Calculated properties

Within r²SCAN+rVV10 shifted to the HSE06 gap, C₁₁H₉F₂NO₃ (space group P2₁, No. 4) is found to have a refractive index at long wavelengths of 1.67, an electronic permittivity of 2.78, a refractive index at 589 nm of 1.70, a birefringence at long wavelengths of 0.112, a birefringence at 589 nm of 0.125 and a Abbe number of 34.
Within r²SCAN shifted to the HSE06 gap, Gd1 O24 Y15 (space group C2, No. 5) is found to have a refractive index at long wavelengths of 1.89, an electronic permittivity of 3.57, a refractive index at 589 nm of 1.92, a birefringence at long wavelengths of 0.000, a birefringence at 589 nm of 0.000 and a Abbe number of 44.
rubidium hexafluoroscandate (Rb₃ScF₆) (space group Fm3̄m, No. 225) was studied in r²SCAN shifted to the HSE06 gap, where its refractive index at long wavelengths equals 1.43, its electronic permittivity equals 2.05, its refractive index at 589 nm equals 1.44, its Abbe number equals 87, its onset of direct absorption at 1 per μm equals 8.46 eV and its theoretical onset above band gap equals 0.17 eV.
Within r²SCAN+U shifted to the HSE06 gap, Fe2 O6 Sc1 Sn1 (space group P1, No. 1) is found to have a refractive index at long wavelengths of 2.12, an electronic permittivity of 4.49, a refractive index at 589 nm of 2.21, a birefringence at long wavelengths of 0.050, a birefringence at 589 nm of 0.057 and an onset of direct absorption at 1 per μm of 3.17 eV.
Fr2 O3 Po1 (space group P3̄, No. 147) was studied in r²SCAN+rVV10 shifted to the HSE06 gap, where its refractive index at long wavelengths equals 1.85, its electronic permittivity equals 3.42, its refractive index at 589 nm equals 1.89, its birefringence at long wavelengths equals 0.074, its birefringence at 589 nm equals 0.085 and its Abbe number equals 27.
C₅H₈ClN₅O₆ (space group P1̄, No. 2) was studied in r²SCAN+rVV10 shifted to the HSE06 gap, where its refractive index at long wavelengths equals 1.76, its electronic permittivity equals 3.11, its refractive index at 589 nm equals 1.82, its birefringence at long wavelengths equals 0.409, its birefringence at 589 nm equals 0.493 and its Abbe number equals 17.
Within r²SCAN+rVV10 shifted to the HSE06 gap, Br1 In5 Se5 (space group Pmn2₁, No. 31) is found to have a refractive index at long wavelengths of 3.01, an electronic permittivity of 9.06, a refractive index at 589 nm of 3.47, a birefringence at long wavelengths of 0.099, a birefringence at 589 nm of 0.173 and an onset of direct absorption at 1 per μm of 1.34 eV.
Ag1 Cs2 Nb1 S4 (space group Fddd, No. 70) was studied in r²SCAN+rVV10 shifted to the HSE06 gap, where its refractive index at long wavelengths equals 2.17, its electronic permittivity equals 4.72, its refractive index at 589 nm equals 2.32, its birefringence at long wavelengths equals 0.122, its birefringence at 589 nm equals 0.139 and its Abbe number equals 9.3.
silver hexafluorogermanate (Ag₂GeF₆) (space group P2₁/c, No. 14) was studied in r²SCAN shifted to the HSE06 gap, where its refractive index at long wavelengths equals 1.58, its electronic permittivity equals 2.49, its refractive index at 589 nm equals 1.59, its birefringence at long wavelengths equals 0.028, its birefringence at 589 nm equals 0.030 and its Abbe number equals 60.
Within r²SCAN shifted to the HSE06 gap, Ag2 O6 Sb1 Ta1 (space group Fm3̄m, No. 225) is found to have a refractive index at long wavelengths of 2.12, an electronic permittivity of 4.51, a refractive index at 589 nm of 2.18, a Abbe number of 30, an onset of direct absorption at 1 per μm of 4.69 eV and a theoretical onset above band gap of 1.22 eV.
Within r²SCAN+rVV10 shifted to the HSE06 gap, Br6 K2 Pa1 (space group P2₁/c, No. 14) is found to have a refractive index at long wavelengths of 1.73, an electronic permittivity of 2.98, a refractive index at 589 nm of 1.75, a birefringence at long wavelengths of 0.010, a birefringence at 589 nm of 0.011 and a Abbe number of 39.
Within r²SCAN+rVV10 shifted to the HSE06 gap, Ca1 F12 Nb2 (space group C2, No. 5) is found to have a refractive index at long wavelengths of 1.56, an electronic permittivity of 2.42, a refractive index at 589 nm of 1.57, a birefringence at long wavelengths of 0.020, a birefringence at 589 nm of 0.022 and a Abbe number of 57.
Within r²SCAN+rVV10 shifted to the HSE06 gap, PtHI (space group Ama2) is found to have a refractive index at long wavelengths of 2.85, an electronic permittivity of 8.11, a refractive index at 589 nm of 3.39, a birefringence at long wavelengths of 1.101, a birefringence at 589 nm of 1.803 and an onset of direct absorption at 1 per μm of 2.33 eV.
Within r²SCAN+rVV10 shifted to the HSE06 gap, KCaBr3 (space group Cmcm) is found to have a refractive index at long wavelengths of 1.74, an electronic permittivity of 3.04, a refractive index at 589 nm of 1.77, a birefringence at long wavelengths of 0.008, a birefringence at 589 nm of 0.009 and a Abbe number of 36.
Within r²SCAN+rVV10 shifted to the HSE06 gap, Cl1 I2 Rb3 (space group P3̄m1, No. 164) is found to have a refractive index at long wavelengths of 1.66, an electronic permittivity of 2.77, a refractive index at 589 nm of 1.70, a birefringence at long wavelengths of 0.007, a birefringence at 589 nm of 0.008 and a Abbe number of 31.
Within r²SCAN shifted to the HSE06 gap, Mg2 Na14 S9 (space group P3̄, No. 147) is found to have a refractive index at long wavelengths of 1.82, an electronic permittivity of 3.30, a refractive index at 589 nm of 1.88, a birefringence at long wavelengths of 0.006, a birefringence at 589 nm of 0.007 and a Abbe number of 17.